Computed values

ilmenite lithium niobate, V_{Nb}⁰, periodic cell with 40 atoms / r²SCAN / net μ_spin per cell 5 Bohr magnetons / largest single-site spin moment (m_max) 0.868 Bohr magnetons
ordered W₀.₇₅Mo₀.₂₅Si₂ (Pmmm), V_{Si}⁰ (next to 2 Mo, 5 Si and 3 W), periodic cell with 24 atoms / r²SCAN / DOS within ~0.4 eV of EF 0.354 states/eV per atom
HfSSe (P3m1), free-standing 2D crystal, 5-layer stack / LDA / energy of cleavage 0.28 J/m^2
Fe-Co-Ni compound Fe₇Co₄Ni₃ (P4/mmm), Zn_{Fe} (site 3 of 4), dopant: Zn, 7.14% / GGA-PBEsol / lattice parameter a 2.851 Å / unit-cell parameter c 19.00 Å / average bond length at the dopant site (14 nearest neighbors) 2.604 Å / atomic volume change ΔΩ/Ω0 0.298 %
BiSbSeTe₂(010) surface (Cm), 8.5 Å thin film / PET-OMat-S (machine-learned potential) / surface energy 0.22 J/m^2
GeSSe₃Sn (Pm), free-standing 2D crystal, 2-layer stack / LDA (remark: doubtful) / ionization potential (IP) 5.85 eV
NaCl-type thallium(I) iodide(001) surface, 10.7 Å thin film / GGA-PBE / calculated lowest direct bandgap 2.431 eV; vs expt.: bulk TlI (Cmcm): band gap = 2.8 eV
AlAs₃Ga₃P(010) surface (Cm), 9.9 Å thin film / HSE06@PBE / electron affinity 4.06 eV
SnHgSe₂ (tin mercury selenide) (Cm), free-standing 2D crystal, 4-layer stack / PBE+D3(BJ) / electron affinity 4.89 eV
Sr2HfSnO6 (I4/m), (100) surface, 5.8 Å film / GGA-PBE / surface energy 0.98 J/m^2
Ta₂Se (tantalum selenide) (P4/nmm), Ti_{Ta} (8-fold site), 1 out of 16 / r²SCAN+D3(BJ) / energy of substitution -1.22 eV
CNNbTa (Pmm2), Pb_{Nb}, 1 out of 8 / GGA-PBE / lattice parameter a 2.894 Å / lattice constant b 3.043 Å / unit-cell parameter c 5.246 Å / average bond length at the dopant site (6 nearest neighbors) 2.530 Å / atomic volume change ΔΩ/Ω0 2.889 %
PtSSe (C2/m) / GGA-PBE / DOS within ~0.4 eV of EF 0.184 states/eV per atom
Li-Ru-Ga compound LiRuGa₂ (Fm3̄m), (110) face, 10.7 Å thin film / LDA / work function 4.45 eV
rock-salt PbSe (Fm-3m), S substituting for Se, 1 in 16 / PET-MAD-S 1.6 (machine-learned potential) / energy of substitution 0.00 eV
MoCr₂Ge₆ (molybdenum chromium germanide) (C222) / GGA-PBE / volume per atom 14.5 Å^3/atom
ZrSn3Se8 (P-3m1) / HSEsol / calculated VBM–CBM gap 0.72 eV
Mg2PtSi (P63/mmc), (10-10) surface, 11.0 Å film / LDA / surface energy 1.61 J/m^2
MnZnSe₂ (manganese zinc selenide) (P3m1), (112̄0) face, 4.0 Å thin film / GGA-PBEsol / largest single-site spin moment (m_max) 4.179 Bohr magnetons
Sr2PbO4-type cadmium stannate(010) surface, 5.1 Å thin film / optB88-vdW / ionization potential (IP) 5.93 eV
PtSe₃TeZr (P3m1), S_{Te}, 1 out of 4 / PBE+D3(BJ) / DOS within ~0.4 eV of EF 0.234 states/eV per atom
MgO (magnesium oxide), thin film exposing the (110) face, thickness ≈ 10 Å / HSE06 / calculated VBM–CBM gap 3.43 eV
VO (R-3m), Mo substituting for V, 1 in 16 / GGA-PBE / net μ_spin per cell 0.901 Bohr magnetons / largest single-site spin moment (m_max) 1.804 Bohr magnetons
C₃GeSi₆Sn₂ (Cm) / GGA-PBE / G_Hill 69.23 GPa / aggregate Young's modulus Y (VRH) 168.3 GPa / maximum phonon frequency at Γ (simulation cell) 703.5 cm⁻¹ / mixing energy relative to Si₂CSn and Si₂CGe in the R3m structure -3.908 meV per atom / ν_VRH 0.215 / calculated Vickers hardness (empirical relation) 10.45 GPa
GeO₂ (germania), thin film exposing the (001) face, thickness ≈ 11 Å / GGA-PBE / electron affinity 6.06 eV
HfAl₃ (hafnium trialuminide) (C2/m) / GGA-PBEsol / DOS within ~0.4 eV of EF 0.272 states/eV per atom
Al-Fe-Co compound AlFeCo₂ (P4/mmm), Mo_{Fe}, dopant: Mo, 25% / GGA-PBE / DOS within ~0.4 eV of EF 0.642 states/eV per atom / spin polarization near the Fermi level 2.39 % / net μ_spin per cell 16.51 Bohr magnetons / largest single-site spin moment (m_max) 2.756 Bohr magnetons
ordered MgSe₀.₇₅S₀.₂₅ (Pm3̄m), Sb_{S}, 1 out of 4 / GGA-PBEsol (remark: doubtful: it includes the strain energy of another functional's geometry) / energy of substitution 3.56 eV
AlCTi₂ MAX phase (P6₃/mmc), V_{Ti}⁰, periodic cell with 32 atoms / GGA-PBE / DOS within ~0.4 eV of EF 0.547 states/eV per atom
Ge4H, sheet / LDA / ionization potential (IP) 4.32 eV
AlB2-type hafnium diboride / r²SCAN / DOS within ~0.4 eV of EF 0.080 states/eV per atom
Bi4Sb2Te9 (P-1), Sc substituting for Sb, 1 in 4 / rVV10 / energy of substitution -2.54 eV